First-principles data

1. MnSiSb₂ [No. 156], (0001) biaxial strain, ε∥ = +3%, ε⊥ = 0: DFT-PBEsol net magnetization 0.91 Bohr magnetons per atom